Task: estimate the r2SCAN+rVV10 result for the band of the torsion of OH bonded to Si (one mode per cell) at the reacting site after the step O-H* + SiPh(OMe)3 → O-SiPh(OMe)2* + MeOH on hydroxylated α-cristobalite SiO<sub>2</sub>(101) (single silanols, 4.9 OH/nm²) (1.6 nm² cell) (remark: not checked against measurements; the product may have lower forms).
Answer: infrared intensity (per cell, field normal to the surface) 0.8 km/mol